CuAl2 (I4/mcm), randomly placed Ir atoms on Cu sites, 2.9 per 100 lattice sites, or 9% of the Cu sites / DFT-PBEsol / shortest Ir–Ir distance 2.68 Å / closest Ir···Cu contact 2.46 Å / closest Ir···Al contact 2.51 Å / shortest Cu–Cu distance 2.31 Å / closest Cu···Al contact 2.51 Å / shortest Al–Al distance 2.69 Å